First-principles data

Q: What does r2SCAN on r2SCAN+rVV10 geometries give for a C atom (in C8H20N3W; bonded to 3 H and C; one of 6 alike) of the adsorbed product of the step N-W(NtBu)2(NMe2)* + NH3 → N-W(NtBu)2(NH2)* + HNMe2 (earlier: W(NtBu)2(NMe2)2 binds at N-H and loses NMe2 as HNMe2) on β-Si$_3$N$_4$(0001) (6.0 NH$_2$/nm², 6.0 NH/nm²) (θ = 0.67 nm⁻²) (remark: the product may have lower forms)?
A: The net Bader charge of the carbon atom in the ground state is -0.02 e, the QTAIM charge of C in the presence of the core hole, including the hole's charge is -1.11 e, the gain in QTAIM electron population of the adsorbate due to the core hole (exaggerates the charge transfer) is 0.10 and the spread of the C 1s initial-state shifts across like atoms (highest minus lowest) is 0.26 eV.

Q: What does DD-PBE0 on HSE06 geometries give for Zn on Ga's site next to interstitial F in wurtzite GaN in P63mc (charge -1, spin 1/2, about Cs symmetry, nucleus: Zn with 3 N at 1.95 to 2.02 Å and 1 F at 1.96 Å, part of the defect, 2.91 Å from the atom with the most spin) (remark: the isotropic part lacks core polarization)?
A: The ⁶⁷Zn isotropic hyperfine interaction A$_{iso}$ is -2.70 MHz and the axial hyperfine parameter b(⁶⁷Zn) (where A∥ = a + 2b) is 0.31 MHz.

Q: What does HSE06 give for an O atom (bonded to 1 W at 1.77 Å and 1 Zn at 2.22 Å with an angle of 101°; bonded to the added W; 6.4 Å into the amorphous In3GaZn2O8 from the other interface) at W on In's site with added H (charge +4; 7.1 Å into the amorphous In3GaZn2O8 from the interface) in a stack of amorphous Al$_2$O$_3$ film on amorphous In$_3$GaZn$_2$O$_8$ (remark: one small model of the interface; includes a wider rearrangement of the stack)?
A: The IAO partial charge on O in the ground state is -0.70 e.

Q: What does G0W0@ωB97X-D3(BJ)//ωB97X-D3(BJ) give for gaseous InMe2(NiPr2) (name: (diisopropylamido)dimethylindium) (remark: not checked against measurements)?
A: The binding energy of occupied level 8, counted from the highest, with levels of like energy grouped is 13.7 eV, the binding energy of occupied level 9, counted from the highest, with levels of like energy grouped is 14.1 eV, the binding energy of occupied level 10, counted from the highest, with levels of like energy grouped is 14.6 eV, the binding energy of occupied level 11, counted from the highest, with levels of like energy grouped is 15.2 eV, the binding energy of occupied level 12, counted from the highest, with levels of like energy grouped is 16.2 eV and the binding energy of occupied level 13, counted from the highest, with levels of like energy grouped is 17.7 eV.

Q: What does r2SCAN on HSE06 geometries give for a pair made of Ta at the Hf position and Y at the Hf position in ordered Hf$_{0.5}$Zr$_{0.5}$O$_2$ in Pc, No. 7 (polar orthorhombic phase, Hf and Zr in alternate (001) planes, charge +1, spin 1/2, about C1 symmetry, nucleus: Hf with 7 O at 2.03 to 2.22 Å, 2.21 Å from the atom with the most spin) (remark: a lower, rearranged state exists; the isotropic part lacks core polarization)?
A: The isotropic hyperfine coupling constant of ¹⁷⁷Hf is -20.6 MHz and the axial part (A∥ − A$_{iso}$)/2 of the ¹⁷⁷Hf hyperfine tensor is -0.60 MHz.

Q: What does r²SCAN give for zinc interstitial at the Al-core 30-degree Shockley partial in cubic AlAs in F$\bar{4}$3m, No. 216 (Burgers vector 1/6⟨112⟩, line along ⟨110⟩, glide plane (111), core structure: glide set, with its core atoms paired along the line, one defect per 16.1 Å of line) (remark: this method missed its lab check in Si; includes the potential of a charged line, which depends on the cell)?
A: The segregation energy to the dislocation with E$_F$ at VBM + 0.69 eV, sign chosen so that positive means attraction is 1.12 eV and the segregation energy to the dislocation with E$_F$ at VBM + 1.4 eV, sign chosen so that positive means attraction is 0.94 eV.

Task: estimate the r²SCAN result for an O atom (bonded to 1 In, 1 Ga and 1 Zn; 3.90 Å from the defect) at interstitial H (charge -1; as a hydroxyl; nearest metals Ga at 2.3 Å, Zn at 2.3 Å, Zn at 2.6 Å, Zn at 2.7 Å and Zn at 2.8 Å) in amorphous InGaZnO_x (In/Ga/Zn molar ratio 1/3/6) (remark: such values missed their lab check; a learned potential made the glass; metals trap two of the electrons, and in HSE06 such forms are almost never as stable as charge +1).
Answer: ¹⁷O C_Q 5.90 MHz and asymmetry η$_Q$ of the quadrupole coupling tensor 0.66

Q: What does PBE0-D3(BJ)/SMD//B3LYP-D4 give for the aqueous cleavage of the Ge-Ge bond of Ge(GeH3)(OH)F-GeH3 (a cluster model of germanium) by HF (3 further explicit waters, etchant at 1 mol/L, associative path) (remark: this method missed its lab check; ωB97M-V's barriers for Ge and SiGe are far above those from measured etch rates)?
A: The Gibbs free energy barrier at 25 °C (largest rise from the reactants or any preceding minimum) is 140.8 kJ/mol and the log10 of the per-bond transition state theory rate in s⁻¹ at 25 °C in 1 M etchant is -11.9.

Q: What does r2SCAN+rVV10 give for an O dangling bond (backed by two Hf) near the interface of amorphous HfO$_2$ on monolayer MoS$_2$ (1.2 Å into the amorphous HfO2 from interface 1, total charge 0, reaction: O-H + H′2 → O-H′ + HH′) (remark: one path at one site in one model; only H's modes are counted; not checked against measurements)?
A: The zero-point energy contribution to the forward reaction barrier for hydrogen (¹H) is -0.089 eV, the ΔZPE of the forward barrier for D is -0.063 eV, the zero-point energy correction to the reverse barrier for hydrogen is -0.088 eV, the change in reverse barrier height due to zero-point energy, D case is -0.062 eV, the ZPE correction to ΔE$_{rxn}$ with ordinary hydrogen (protium) is -0.001 eV and the difference in zero-point energy between products and reactants, with deuterium is -0.001 eV.

Q: What does r2SCAN ΔSCF on HSE06 geometries give for an O atom (bonded to 2 Si at 1.61 to 1.70 Å with an angle of 160°; 1.7 Å from the defect's centre; at the Si/SiO2 interface at the channel's lower face) at a Si dangling bond (backed by two Si and one O) (charge -1; 0.1 Å into the Si from the Si/SiO2 interface at the channel's lower face) in a stack of ZrO$_2$ on SiO$_2$/Si(001) (remark: atoms' shifts narrowly missed their lab check; one small model of the interface)?
A: The O 1s core-electron binding energy (CEBE) minus its mean inside the amorphous SiO$_2$ on the channel's top face without the defect is -2.18 eV.

Q: What does r2SCAN+rVV10 give for anatase-type TiO$_2$ with Ti-site co-doping by 2 In and 1 Mo per 16 formula units (most favorable arrangement found, C2 symmetry, no external stress) (remark: not checked against measurements)?
A: The smallest unit-cell parameter is 3.802 Å, the length of the second-longest cell vector is 3.802 Å, the largest lattice constant is 9.792 Å, the formula-unit volume is 35.38 Å3 and the largest deviation of an atom from its ideal position is 0.18 Å.

Task: estimate the rev-vdW-DF2 result for the reaction RhCl(CO)* → RhCl* + CO* on Rh(100) (remark: this method puts whole depositions too far uphill).
Answer: energy of reaction with all species adsorbed separately 0.10 eV